Crystal & Symmetry & Functional & Interband ε2 (3 eV) & Interband ε2 (5 eV) \\
\hline
LaNiRhSi2 & P4/nmm & DFT (r2SCAN) & 11 & 10 \\
Zr5Sb3O & P63/mcm, No. 193 & DFT (r2SCAN) & 12 & 11 \\